Relaxed structures from a DFT study of a Si vacancy near the interface of pseudomorphic Si0.5Ge0.5 on Si(001)

They can include metastable forms and reference structures, such as a clean host or a free molecule. Learned potentials proposed many of the starting structures, and made any amorphous part.

A periodic cell (Ge60Si179, charge +1, net moment 1 μB), relaxed in r2SCAN:
239
Lattice="12.174 0 0 0 12.174 0 0 0 33.1968" pbc="T T T"
Ge 7.91 0.599 0.698
Si 11.591 1.823 0.681
Si 3.044 3.025 0.736
Si 6.676 4.268 0.677
Ge 10.345 5.475 0.673
Ge 1.832 6.673 0.721
Si 5.463 7.967 0.694
Ge 9.117 9.165 0.708
Ge 0.625 10.312 0.706
Si 4.266 11.574 0.732
Ge 0.023 0.024 2.116
Si 3.651 1.21 2.118
Ge 7.25 2.456 2.115
Ge 10.995 3.632 2.106
Si 2.413 4.819 2.118
Ge 6.073 6.112 2.058
Ge 9.784 7.32 2.135
Si 1.226 8.499 2.13
Si 4.89 9.764 2.103
Si 8.48 10.964 2.132
Si 1.861 0.615 3.519
Si 5.444 1.794 3.523
Ge 9.126 3.045 3.527
Si 0.625 4.26 3.527
Ge 4.229 5.478 3.505
Ge 7.897 6.732 3.531
Si 11.633 7.882 3.524
Ge 3.055 9.15 3.515
Si 6.68 10.365 3.515
Ge 10.317 11.56 3.513
Si 6.078 0 4.906
Ge 1.221 2.429 4.948
Ge 4.86 3.621 4.948
Si 0.021 6.068 4.895
Si 3.645 7.307 4.907
Si 7.283 8.566 4.902
Ge 10.99 9.704 4.911
Si 2.463 11.005 4.91
Ge 9.722 1.215 4.996
Ge 8.494 4.876 4.969
Si 7.848 0.618 6.332
Ge 1.842 6.662 6.317
Ge 5.472 7.905 6.295
Ge 9.12 9.092 6.327
Ge 0.642 10.42 6.339
Si 4.263 11.598 6.283
Si 11.573 1.817 6.379
Si 3.034 3.057 6.368
Si 6.684 4.222 6.358
Ge 10.392 5.479 6.352
Ge 3.654 1.217 7.749
Si 7.261 2.417 7.722
Si 10.989 3.628 7.731
Ge 1.201 8.525 7.741
Ge 4.848 9.778 7.705
Ge 8.547 10.989 7.727
Si 0.004 0.039 7.79
Si 2.46 4.851 7.752
Ge 6.08 6.054 7.757
Si 9.718 7.282 7.762
Si 5.482 1.865 9.149
Ge 9.128 3.017 9.084
Si 7.92 6.693 9.128
Si 10.378 11.547 9.146
Si 1.818 0.622 9.165
Ge 0.627 4.24 9.163
Si 4.243 5.445 9.155
Ge 11.526 7.903 9.185
Ge 3.032 9.153 9.183
Ge 6.697 10.368 9.152
Si 4.833 3.642 10.54
Ge 8.515 4.871 10.523
Si 2.4 10.999 10.541
Ge 6.105 0.062 10.577
Ge 9.736 1.183 10.555
Si 1.264 2.419 10.579
Si 0.034 6.078 10.569
Ge 3.657 7.265 10.585
Ge 7.31 8.497 10.566
Si 10.912 9.752 10.56
Ge 0.583 10.367 11.942
Si 7.933 0.618 12.009
Ge 11.602 1.804 11.975
Si 3.053 3.051 11.965
Ge 6.667 4.221 11.957
Ge 10.372 5.488 11.953
Si 1.82 6.639 11.975
Si 5.489 7.883 11.97
Si 9.12 9.179 11.964
Ge 4.213 11.604 11.953
Ge 1.212 8.488 13.348
Ge 4.883 9.727 13.34
Si 3.647 1.258 13.357
Si 7.331 2.423 13.379
Ge 10.96 3.65 13.418
Si 2.437 4.851 13.374
Ge 6.057 6.078 13.415
Ge 9.686 7.335 13.373
Si 8.555 10.979 13.359
Si 12.155 12.153 13.395
Ge 1.829 0.615 14.748
Ge 5.481 1.829 14.777
Si 9.096 3.061 14.784
Si 0.641 4.27 14.768
Si 4.219 5.456 14.805
Si 7.9 6.657 14.801
Ge 11.532 7.95 14.81
Ge 3.063 9.078 14.796
Ge 6.729 10.379 14.769
Si 10.349 11.557 14.764
Si 6.081 0.003 16.198
Ge 9.715 1.217 16.168
Ge 1.226 2.459 16.203
Si 4.864 3.665 16.183
Si 8.506 4.852 16.183
Ge 0.008 6.069 16.191
Si 3.66 7.259 16.209
Ge 7.313 8.498 16.195
Si 10.931 9.79 16.2
Ge 2.446 10.951 16.206
Si 7.877 0.598 17.581
Si 11.55 1.831 17.574
Si 3.09 3.049 17.59
Si 6.677 4.249 17.561
Si 10.319 5.457 17.558
Si 1.845 6.696 17.58
Si 5.468 7.904 17.582
Si 9.135 9.146 17.589
Si 0.581 10.354 17.569
Si 4.294 11.569 17.588
Si 12.162 0.006 18.923
Si 10.936 3.649 18.929
Si 2.441 4.866 18.936
Si 6.088 6.079 18.927
Si 9.748 7.302 18.916
Si 1.214 8.526 18.919
Si 3.683 1.207 18.959
Si 7.267 2.407 18.958
Si 4.889 9.753 18.958
Si 8.484 10.967 18.964
Si 1.821 0.619 20.272
Si 9.108 3.039 20.281
Si 0.598 4.26 20.277
Si 4.261 5.487 20.286
Si 7.922 6.687 20.27
Si 11.572 7.905 20.28
Si 3.045 9.137 20.274
Si 10.339 11.564 20.282
Si 5.47 1.8 20.381
Si 6.687 10.354 20.367
Si 9.662 1.193 21.627
Si 1.185 2.43 21.635
Si 8.514 4.866 21.642
Si 0.003 6.084 21.642
Si 3.659 7.316 21.641
Si 7.327 8.511 21.645
Si 10.984 9.745 21.631
Si 2.503 10.989 21.616
Si 4.852 3.659 21.653
Si 4.379 11.619 22.921
Si 7.808 0.571 22.956
Si 11.519 1.816 22.995
Si 3.015 3.056 22.998
Si 6.684 4.27 23.003
Si 10.345 5.477 22.995
Si 1.832 6.7 22.995
Si 5.494 7.91 22.997
Si 9.158 9.124 22.999
Si 0.651 10.364 22.991
Si -0.001 0.003 24.341
Si 3.691 1.226 24.312
Si 7.268 2.413 24.323
Si 1.232 8.533 24.348
Si 4.919 9.777 24.305
Si 8.493 10.954 24.323
Si 10.944 3.649 24.352
Si 2.427 4.879 24.362
Si 6.088 6.091 24.369
Si 9.751 7.301 24.362
Si 1.843 0.606 25.685
Si 5.473 1.835 25.724
Si 9.12 3.023 25.697
Si 0.601 4.266 25.715
Si 4.259 5.48 25.719
Si 7.919 6.696 25.72
Si 11.575 7.92 25.716
Si 3.063 9.162 25.681
Si 6.705 10.345 25.724
Si 10.339 11.575 25.697
Si 6.087 0.002 27.072
Si 9.734 1.214 27.071
Si 1.232 2.438 27.057
Si 4.869 3.659 27.083
Si 8.513 4.856 27.067
Si 0.001 6.093 27.078
Si 3.662 7.325 27.054
Si 7.308 8.518 27.082
Si 10.947 9.745 27.065
Si 2.445 10.968 27.057
Si 7.909 0.609 28.438
Si 11.578 1.824 28.422
Si 3.045 3.049 28.437
Si 6.697 4.257 28.443
Si 10.345 5.472 28.429
Si 1.834 6.714 28.425
Si 5.477 7.911 28.432
Si 9.129 9.135 28.441
Si 0.611 10.362 28.417
Si 4.262 11.571 28.434
Si 0.014 0.006 29.791
Si 3.651 1.221 29.797
Si 7.302 2.429 29.806
Si 10.965 3.65 29.79
Si 2.443 4.884 29.79
Si 6.081 6.085 29.796
Si 9.729 7.3 29.792
Si 1.217 8.538 29.786
Si 4.868 9.738 29.787
Si 8.52 10.963 29.803
Si 0.623 4.26 31.15
Si 11.562 7.918 31.139
Si 10.358 11.575 31.148
Si 1.837 0.608 31.169
Si 5.468 1.829 31.168
Si 9.137 3.037 31.154
Si 4.262 5.482 31.17
Si 7.9 6.698 31.158
Si 3.047 9.138 31.154
Si 6.685 10.351 31.154
Si 9.769 1.223 32.521
Si 1.237 2.439 32.53
Si 4.848 3.65 32.54
Si 8.49 4.856 32.504
Si 0.007 6.093 32.486
Si 3.666 7.321 32.521
Si 7.279 8.525 32.515
Si 10.955 9.746 32.496
Si 2.47 10.96 32.531
Si 6.057 12.166 32.518

A periodic cell (Ge60Si179, charge +1, net moment 1 μB), relaxed in r2SCAN:
239
Lattice="12.174 0 0 0 12.174 0 0 0 33.1968" pbc="T T T"
Ge 7.907 0.599 0.693
Si 11.586 1.82 0.677
Si 3.042 3.026 0.734
Si 6.673 4.269 0.675
Ge 10.344 5.476 0.67
Ge 1.832 6.675 0.719
Si 5.465 7.968 0.69
Ge 9.116 9.166 0.703
Ge 0.625 10.315 0.702
Si 4.266 11.575 0.728
Ge 0.022 0.026 2.113
Si 3.65 1.212 2.114
Ge 7.248 2.457 2.111
Ge 10.994 3.632 2.101
Si 2.412 4.822 2.114
Ge 6.073 6.114 2.056
Ge 9.783 7.322 2.131
Si 1.226 8.502 2.126
Si 4.891 9.767 2.098
Si 8.478 10.967 2.128
Si 1.859 0.622 3.516
Si 5.442 1.8 3.52
Ge 9.124 3.051 3.522
Si 0.623 4.266 3.522
Ge 4.227 5.484 3.502
Ge 7.896 6.739 3.529
Si 11.632 7.888 3.519
Ge 3.054 9.157 3.51
Si 6.679 10.372 3.512
Ge 10.315 11.566 3.509
Si 6.076 0.008 4.902
Ge 1.22 2.437 4.943
Ge 4.859 3.629 4.945
Si 0.019 6.075 4.889
Si 3.643 7.315 4.902
Si 7.281 8.573 4.898
Ge 10.987 9.711 4.906
Si 2.461 11.012 4.906
Ge 9.721 1.223 4.992
Ge 8.493 4.883 4.964
Si 7.846 0.63 6.328
Ge 10.389 5.491 6.348
Ge 1.839 6.673 6.313
Ge 5.468 7.917 6.292
Ge 9.117 9.103 6.322
Ge 0.638 10.431 6.333
Si 4.26 11.609 6.279
Si 11.571 1.829 6.375
Si 3.032 3.069 6.365
Si 6.682 4.234 6.354
Ge 3.651 1.229 7.744
Si 7.259 2.429 7.718
Si 10.989 3.643 7.727
Si 2.459 4.865 7.748
Ge 1.197 8.537 7.736
Ge 4.843 9.791 7.701
Ge 8.544 11.001 7.722
Si 0.001 0.051 7.783
Ge 6.079 6.067 7.753
Si 9.715 7.295 7.757
Si 5.478 1.882 9.144
Ge 9.126 3.034 9.077
Si 7.917 6.711 9.125
Ge 6.693 10.385 9.146
Si 10.375 11.564 9.141
Si 1.812 0.637 9.158
Ge 0.625 4.26 9.161
Si 4.241 5.462 9.15
Ge 11.522 7.92 9.182
Ge 3.025 9.172 9.18
Ge 9.731 1.2 10.548
Si 4.83 3.659 10.534
Ge 8.514 4.887 10.516
Si 2.391 11.019 10.539
Ge 6.101 0.079 10.57
Si 1.259 2.434 10.571
Si 0.032 6.1 10.568
Ge 3.655 7.285 10.579
Ge 7.306 8.518 10.561
Si 10.907 9.77 10.556
Ge 6.664 4.241 11.949
Ge 10.367 5.508 11.949
Ge 0.574 10.39 11.945
Ge 4.208 11.626 11.947
Si 7.929 0.638 12.002
Ge 11.597 1.824 11.97
Si 3.045 3.07 11.955
Si 1.818 6.668 11.972
Si 5.486 7.907 11.965
Si 9.117 9.201 11.96
Si 3.642 1.281 13.348
Ge 4.879 9.752 13.335
Si 12.137 0.006 13.402
Si 7.324 2.442 13.37
Ge 10.956 3.668 13.413
Si 2.426 4.872 13.358
Ge 6.054 6.1 13.401
Ge 9.684 7.356 13.364
Ge 1.216 8.52 13.351
Si 8.553 11.003 13.354
Ge 1.826 0.641 14.746
Ge 5.473 1.855 14.772
Si 9.086 3.08 14.782
Si 0.635 4.296 14.766
Si 4.205 5.484 14.778
Si 7.895 6.682 14.791
Ge 11.533 7.972 14.799
Ge 3.07 9.119 14.806
Ge 6.73 10.399 14.761
Si 10.33 11.585 14.78
Si 6.081 0.027 16.185
Ge 9.687 1.255 16.195
Ge 1.21 2.478 16.196
Si 4.847 3.703 16.155
Si 8.502 4.876 16.168
Ge 12.17 6.092 16.186
Si 3.648 7.277 16.189
Ge 7.313 8.521 16.183
Si 10.941 9.81 16.189
Ge 2.449 11.003 16.225
Si 6.652 4.287 17.544
Si 7.82 0.641 17.628
Si 11.544 1.849 17.587
Si 3.092 3.08 17.584
Si 10.303 5.475 17.556
Si 1.833 6.72 17.57
Si 5.451 7.927 17.551
Si 9.15 9.167 17.567
Si 0.588 10.378 17.573
Si 4.324 11.63 17.619
Si 0.028 0.035 18.926
Si 10.888 3.657 18.925
Si 2.411 4.89 18.919
Si 6.073 6.117 18.905
Si 9.737 7.321 18.911
Si 1.21 8.543 18.917
Si 4.877 9.755 18.923
Si 8.52 10.982 18.93
Si 3.758 1.311 18.968
Si 7.139 2.48 18.97
Si 1.9 0.64 20.285
Si 9.036 3.029 20.292
Si 0.574 4.258 20.273
Si 4.26 5.465 20.262
Si 7.908 6.703 20.267
Si 11.565 7.913 20.276
Si 3.046 9.137 20.271
Si 6.703 10.351 20.29
Si 10.363 11.586 20.285
Si 4.912 3.586 21.5
Si 9.719 1.221 21.64
Si 1.209 2.438 21.63
Si 8.521 4.883 21.634
Si 12.172 6.088 21.635
Si 3.654 7.304 21.633
Si 7.309 8.519 21.64
Si 10.955 9.743 21.631
Si 2.444 10.961 21.637
Si 6.08 12.171 21.628
Si 3.092 3.006 22.922
Si 6.688 4.213 22.941
Si 7.897 0.599 22.989
Si 11.557 1.826 22.991
Si 10.351 5.478 22.995
Si 1.832 6.688 22.985
Si 5.481 7.904 22.987
Si 9.134 9.13 22.995
Si 0.61 10.349 22.988
Si 4.272 11.56 22.988
Si 12.169 -0.001 24.349
Si 3.659 1.212 24.34
Si 7.303 2.425 24.346
Si 2.469 4.851 24.313
Si 6.072 6.058 24.323
Si 1.219 8.519 24.347
Si 10.958 3.651 24.351
Si 9.741 7.302 24.353
Si 4.873 9.73 24.352
Si 8.518 10.95 24.355
Si 1.827 0.611 25.701
Si 5.479 1.82 25.707
Si 9.132 3.037 25.709
Si 0.63 4.248 25.687
Si 4.265 5.461 25.703
Si 7.91 6.67 25.692
Si 11.569 7.909 25.711
Si 3.044 9.123 25.707
Si 6.695 10.338 25.711
Si 10.347 11.56 25.714
Si 9.739 1.212 27.074
Si 1.223 2.435 27.067
Si 4.874 3.642 27.073
Si 8.523 4.859 27.071
Si 0.015 6.079 27.059
Si 3.651 7.294 27.062
Si 7.298 8.502 27.059
Si 10.957 9.735 27.074
Si 2.437 10.957 27.061
Si 6.085 12.167 27.069
Si 7.908 0.603 28.431
Si 11.57 1.826 28.429
Si 3.047 3.042 28.433
Si 6.698 4.251 28.436
Si 10.357 5.47 28.423
Si 1.83 6.693 28.432
Si 5.476 7.898 28.423
Si 9.125 9.119 28.426
Si 0.614 10.351 28.426
Si 4.259 11.562 28.427
Si 0.012 0.002 29.792
Si 3.65 1.214 29.792
Si 7.3 2.424 29.801
Si 10.962 3.648 29.794
Si 2.442 4.87 29.795
Si 6.082 6.077 29.792
Si 9.737 7.296 29.787
Si 1.221 8.528 29.788
Si 4.868 9.73 29.778
Si 8.517 10.952 29.79
Si 11.563 7.918 31.14
Si 6.684 10.345 31.146
Si 10.354 11.569 31.14
Si 1.836 0.605 31.166
Si 5.466 1.826 31.163
Si 9.132 3.036 31.152
Si 0.62 4.254 31.153
Si 4.262 5.478 31.168
Si 7.904 6.693 31.151
Si 3.05 9.131 31.152
Si 9.765 1.219 32.514
Si 1.236 2.435 32.531
Si 4.847 3.647 32.537
Si 8.487 4.854 32.502
Si 0.007 6.092 32.485
Si 3.669 7.318 32.52
Si 7.281 8.522 32.508
Si 10.956 9.746 32.494
Si 2.472 10.957 32.526
Si 6.056 12.163 32.512

A periodic cell (Ge60Si179, charge +1, net moment 1 μB), relaxed in r2SCAN:
239
Lattice="12.174 0 0 0 12.174 0 0 0 33.1968" pbc="T T T"
Ge 7.908 0.588 0.699
Si 11.588 1.811 0.684
Si 3.043 3.014 0.741
Si 6.676 4.255 0.678
Ge 10.345 5.463 0.674
Ge 1.832 6.661 0.724
Si 5.463 7.953 0.695
Ge 9.113 9.15 0.705
Ge 0.624 10.304 0.71
Si 4.265 11.563 0.735
Ge 0.021 0.015 2.12
Si 3.65 1.2 2.121
Ge 7.248 2.445 2.117
Ge 10.993 3.622 2.108
Si 2.412 4.81 2.121
Ge 6.074 6.1 2.06
Ge 9.782 7.31 2.136
Si 1.225 8.49 2.131
Si 4.889 9.754 2.104
Si 8.476 10.952 2.131
Si 1.858 0.61 3.522
Si 5.442 1.788 3.526
Ge 9.123 3.038 3.529
Si 0.623 4.254 3.529
Ge 4.228 5.471 3.507
Ge 7.896 6.725 3.533
Si 11.631 7.876 3.525
Ge 3.052 9.144 3.516
Si 6.678 10.358 3.517
Ge 10.313 11.551 3.513
Ge 1.218 2.424 4.95
Si 0.018 6.062 4.896
Si 3.643 7.302 4.908
Si 7.281 8.56 4.903
Ge 10.987 9.698 4.912
Si 2.461 11 4.912
Si 6.075 12.169 4.908
Ge 9.719 1.208 4.996
Ge 4.857 3.616 4.95
Ge 8.491 4.87 4.971
Si 7.844 0.617 6.334
Ge 1.838 6.66 6.318
Ge 5.468 7.904 6.296
Ge 9.115 9.091 6.328
Ge 0.638 10.418 6.339
Si 4.26 11.597 6.285
Si 11.569 1.815 6.379
Si 3.031 3.056 6.371
Si 6.68 4.221 6.36
Ge 10.387 5.478 6.353
Si 7.257 2.417 7.724
Si 10.984 3.628 7.731
Ge 1.196 8.524 7.741
Ge 4.845 9.778 7.706
Ge 8.543 10.99 7.729
Si 0.001 0.039 7.789
Ge 3.651 1.217 7.751
Si 2.456 4.851 7.753
Ge 6.074 6.054 7.759
Si 9.713 7.281 7.762
Ge 9.122 3.021 9.085
Si 7.914 6.698 9.129
Si 10.374 11.554 9.146
Si 1.812 0.625 9.166
Si 5.477 1.869 9.152
Ge 0.621 4.244 9.163
Si 4.238 5.448 9.157
Ge 11.519 7.907 9.184
Ge 3.026 9.157 9.183
Ge 6.692 10.373 9.154
Si 4.828 3.647 10.543
Ge 8.508 4.876 10.523
Si 2.395 11.004 10.541
Ge 6.101 0.067 10.579
Ge 9.732 1.191 10.557
Si 1.258 2.423 10.578
Si 0.026 6.083 10.567
Ge 3.649 7.27 10.586
Ge 7.305 8.503 10.568
Si 10.906 9.757 10.558
Ge 0.575 10.374 11.94
Si 7.929 0.628 12.011
Ge 11.596 1.817 11.978
Si 3.044 3.059 11.965
Ge 6.661 4.23 11.96
Ge 10.363 5.499 11.951
Si 1.81 6.648 11.974
Si 5.482 7.892 11.969
Si 9.116 9.19 11.963
Ge 4.207 11.613 11.954
Ge 1.201 8.497 13.347
Ge 4.875 9.735 13.339
Si 3.64 1.268 13.357
Si 7.327 2.431 13.381
Ge 10.952 3.668 13.42
Si 2.426 4.86 13.37
Ge 6.049 6.089 13.413
Ge 9.681 7.347 13.371
Si 8.55 10.989 13.361
Si 12.148 12.162 13.392
Ge 1.817 0.628 14.745
Ge 5.474 1.843 14.777
Si 9.091 3.073 14.787
Si 0.629 4.294 14.772
Si 4.206 5.466 14.797
Si 7.897 6.673 14.797
Ge 11.525 7.962 14.816
Ge 3.052 9.09 14.793
Ge 6.723 10.389 14.768
Si 10.345 11.567 14.767
Si 6.071 0.013 16.193
Ge 9.716 1.226 16.17
Ge 1.207 2.479 16.192
Si 4.855 3.683 16.175
Si 8.503 4.872 16.176
Ge 0.006 6.095 16.211
Si 3.646 7.267 16.199
Ge 7.305 8.509 16.193
Si 10.922 9.802 16.21
Ge 2.432 10.964 16.2
Si 6.673 4.275 17.548
Si 7.87 0.608 17.576
Si 11.547 1.844 17.586
Si 3.063 3.078 17.565
Si 10.31 5.473 17.564
Si 1.85 6.729 17.605
Si 5.45 7.904 17.567
Si 9.125 9.159 17.597
Si 0.577 10.369 17.582
Si 4.276 11.583 17.578
Si 12.155 0.014 18.941
Si 3.641 1.242 18.914
Si 7.278 2.44 18.924
Si 10.925 3.662 18.933
Si 2.434 4.885 18.939
Si 6.083 6.096 18.925
Si 9.742 7.317 18.925
Si 4.86 9.743 18.923
Si 1.22 8.569 18.959
Si 8.478 10.982 18.965
Si 1.832 0.632 20.298
Si 5.435 1.837 20.309
Si 9.096 3.047 20.292
Si 0.588 4.278 20.276
Si 4.259 5.502 20.289
Si 7.913 6.71 20.282
Si 11.572 7.92 20.294
Si 3.07 9.194 20.342
Si 6.63 10.357 20.348
Si 10.328 11.576 20.303
Si 9.679 1.214 21.649
Si 1.177 2.452 21.633
Si 4.853 3.68 21.647
Si 8.509 4.881 21.647
Si 10.986 9.756 21.644
Si 5.964 0.018 21.698
Si 12.172 6.093 21.65
Si 3.659 7.327 21.653
Si 7.314 8.527 21.659
Si 2.521 11.057 21.7
Si 7.838 0.583 23.03
Si 11.53 1.818 23.004
Si 3.026 3.028 22.981
Si 6.689 4.258 23.007
Si 10.344 5.477 23.004
Si 1.833 6.691 23.001
Si 5.489 7.915 23.017
Si 9.155 9.135 23.012
Si 0.671 10.371 23.014
Si 3.672 1.145 24.218
Si 7.302 2.435 24.368
Si 10.948 3.649 24.363
Si 2.433 4.861 24.364
Si 6.09 6.08 24.371
Si 9.743 7.3 24.367
Si 1.227 8.519 24.363
Si 4.88 9.736 24.352
Si 8.514 10.944 24.371
Si 12.16 12.17 24.361
Si 1.867 0.568 25.654
Si 5.46 1.763 25.659
Si 9.132 3.033 25.728
Si 0.609 4.249 25.715
Si 4.262 5.459 25.716
Si 7.918 6.687 25.726
Si 11.572 7.908 25.722
Si 3.059 9.125 25.705
Si 6.689 10.328 25.721
Si 10.342 11.556 25.728
Si 1.247 2.414 27.043
Si 4.855 3.61 27.047
Si 9.739 1.207 27.086
Si 8.522 4.856 27.084
Si 0.002 6.079 27.082
Si 3.653 7.291 27.073
Si 7.304 8.505 27.086
Si 10.955 9.73 27.085
Si 2.443 10.945 27.063
Si 6.082 12.156 27.07
Si 7.906 0.596 28.437
Si 11.59 1.804 28.419
Si 3.048 3.022 28.43
Si 6.689 4.223 28.421
Si 10.351 5.464 28.442
Si 1.829 6.686 28.44
Si 5.475 7.891 28.434
Si 9.129 9.118 28.447
Si 0.617 10.343 28.43
Si 4.26 11.551 28.434
Si 3.652 1.201 29.799
Si 7.298 2.413 29.805
Si 10.975 3.633 29.79
Si 2.442 4.857 29.794
Si 6.073 6.055 29.786
Si 9.733 7.288 29.803
Si 1.221 8.52 29.795
Si 4.867 9.72 29.789
Si 8.517 10.948 29.803
Si 0.016 12.165 29.799
Si 9.14 3.022 31.15
Si 11.563 7.908 31.149
Si 10.356 11.563 31.149
Si 1.839 0.594 31.174
Si 5.466 1.814 31.17
Si 0.624 4.24 31.157
Si 4.26 5.462 31.17
Si 7.896 6.674 31.152
Si 3.049 9.121 31.16
Si 6.683 10.335 31.154
Si 9.767 1.21 32.521
Si 1.237 2.423 32.538
Si 4.847 3.635 32.543
Si 8.491 4.84 32.503
Si 0.008 6.079 32.489
Si 3.667 7.304 32.523
Si 7.275 8.505 32.51
Si 10.955 9.736 32.501
Si 2.471 10.946 32.535
Si 6.056 12.152 32.52
